short-circuited Pt(111)/wurtzite Al0.67Sc0.33N(0001)/Pt(111) capacitor, thickness 8 cation planes, zigzag-ordered alloy, fcc Pt electrode strained to the film, abrupt single-domain model, top-interface electrode layer adjacent to the film made entirely of Al, polarization oriented toward the top interface
functional: TASK on r²SCAN+rVV10 geometries
remark: not checked against measurements; an electrode reconstructed
modification-induced shift of the top electron barrier height relative to the unmodified interface: -0.96 eV

short-circuited Mo(110)/wurtzite Al0.67Sc0.33N(0001)/Mo(110) capacitor, 8 cation planes thick, ordered alloy with zigzag chains of the rarer cation, bcc Mo strained to fit the film, abrupt single-domain model, with Al in place of the metal of the electrode's first plane at its top interface, polarized toward the top interface
functional: PBEsol on r²SCAN+rVV10 geometries
remark: not checked against measurements; an electrode reconstructed
modification-induced shift of the top electron barrier height relative to the unmodified interface: -0.08 eV

MFM capacitor at V = 0 (film: Pca21 Hf0.5Zr0.5O2 (001), both electrodes: Mo (110)), 8 cation planes thick, ordered alloy, bcc Mo strained to fit the film, abrupt single-domain model, polarization relative to cubic fluorite, Nb replacing the metal in the top electrode's first plane, P pointing toward the top interface
functional: RPBE on r²SCAN+rVV10 geometries
remark: not checked against measurements
modification-induced shift of the top electron barrier height relative to the unmodified interface: -0.27 eV